Calculations on the dissociation of adsorbed Al(CH$_3$CH(CH$_2$)CH$_3$)2Cl into adsorbed Al(CH$_3$CH(CH$_2$)CH$_3$)Cl and CH$_3$CH(CH$_2$)CH$_3$ on Al-terminated Al$_3$Ta(110) with r2SCAN+rVV10//rev-vdW-DF2 (remark: the same calculation in rev-vdW-DF2 missed its lab check; a pose with a barely broken bond is lower; the top lies below the separated reactants or products) yield an activation energy (E$_a$) relative to the adsorbed reactant state of 0.12 eV.

With r2SCAN+rVV10//rev-vdW-DF2, we obtain for the reaction Ru(chd)(CO)3* → Ru(chd)(CO)2* + CO* on Ru(0001) precovered with 7.5 H per nm² (1.59 nm² cell, chd: 1,3-cyclohexadiene) (remark: the same calculation in rev-vdW-DF2 missed its lab check on clean surfaces' barriers) an activation energy (E$_a$) relative to the adsorbed reactant state of 0.14 eV, an E$_a$,app (from the gas-phase reactant) of -4.01 eV and a ΔΔE_TS (covered − clean, each vs. gas phase) of 0.16 eV.

Calculations on the reaction NCCN* → CCN* + N* on Rh(111) with optB88-vdW//rev-vdW-DF2 (remark: the same calculation in rev-vdW-DF2 missed its lab check) yield an activation energy (E$_a$) relative to the adsorbed reactant state of 0.79 eV.

With RPBE//rev-vdW-DF2, we obtain for SiBr$_3$Cl(ads) → SiBr$_2$Cl(ads) + Br(ads) on Si-terminated Mo$_3$Si(110) (remark: DFT didn't follow the whole path; the reactant is unbound in this method, so this means little) an activation energy (E$_a$) relative to the adsorbed reactant state of 0.21 eV.

With RPBE//rev-vdW-DF2, we obtain for CH$_3$NH(ads) → CH$_2$NH(ads) + H(ads) on Al-terminated RuAl(100) an activation energy (E$_a$) relative to the adsorbed reactant state of 1.35 eV.

With RPBE//rev-vdW-DF2, we obtain for the dissociation of Mo(NH$_2$)Cl* into MoCl* and NH$_2$* on Mo/N-terminated β-Mo$_2$N(001) (remark: the program warned about an electronic state) an activation energy (E$_a$) relative to the adsorbed reactant state of 1.00 eV.

With RPBE//rev-vdW-DF2, we obtain for NH$_2$(ads) → NH(ads) + H(ads) on Al-terminated γ-TiAl(110) an activation energy (E$_a$) relative to the adsorbed reactant state of 1.12 eV.

Calculations on SiClF$_2$* → SiF$_2$* + Cl* on the Si-terminated C54-TiSi$_2$(111) surface with RPBE//rev-vdW-DF2 (remark: the saddle has no imaginary mode on a rigid slab) yield an activation energy (E$_a$) relative to the adsorbed reactant state of 0.23 eV.

With rev-vdW-DF2, we obtain for the surface reaction SiHF_ads → SiF_ads + H_ads on single-crystal Mo(110) (remark: this method missed its lab check) an activation energy (E$_a$) relative to the adsorbed reactant state of 0.13 eV.

With r2SCAN+rVV10//rev-vdW-DF2, we obtain for the elementary step Rh(CH$_3$C(O)CC(CH$_3$)O)(CO)$_2$* → Rh(CO)$_2$* + CH$_3$C(O)CC(CH$_3$)O* over Al–Rh-terminated RhAl(110) (remark: the same calculation in rev-vdW-DF2 missed its lab check) an activation energy (E$_a$) relative to the adsorbed reactant state of 0.06 eV.

With r2SCAN+rVV10//rev-vdW-DF2, we obtain for the reaction cyclo[CH2CH2CH2CH2CH2]* → cyclo[CH2CH2CH2CH2CH]* + H* on Si-terminated hexagonal MoSi2(10-11) (remark: the same calculation in rev-vdW-DF2 missed its lab check; the barrier may be too low, as DFT didn't follow the whole path) an activation energy (E$_a$) relative to the adsorbed reactant state of 1.40 eV and an E$_a$,app (from the gas-phase reactant) of 0.97 eV.

With RPBE//rev-vdW-DF2, we obtain for Ti(CH$_3$)* dissociation to Ti(CH$_2$)* + H* over Si-terminated TiSi(210) (lattice constants b < c < a) an activation energy (E$_a$) relative to the adsorbed reactant state of 1.08 eV.

With RPBE//rev-vdW-DF2, we obtain for the reaction Ir(CH2CCH2)* → Ir* + CH2CCH2* on Si-terminated IrSi(011) (axes b < a < c) (remark: DFT didn't follow the whole path) an activation energy (E$_a$) relative to the adsorbed reactant state of 1.03 eV.

With optB88-vdW//rev-vdW-DF2, we obtain for the reaction NbH3(Cp)* → NbH2(Cp)* + H* on Si-terminated NbSi2(10-12) (remark: the same calculation in rev-vdW-DF2 missed its lab check; the surface itself rearranges) an activation energy (E$_a$) relative to the adsorbed reactant state of 0.31 eV.

Calculations on the surface reaction AlH$_2$_ads → AlH_ads + H_ads on NiAl(110), Al/Ni termination with RPBE//rev-vdW-DF2 yield an activation energy (E$_a$) relative to the adsorbed reactant state of 0.11 eV.

Calculations on the dissociation of adsorbed AlO into adsorbed Al and O on W(110) with r2SCAN+rVV10//rev-vdW-DF2 (remark: the same calculation in rev-vdW-DF2 missed its lab check) yield an activation energy (E$_a$) relative to the adsorbed reactant state of 0.10 eV.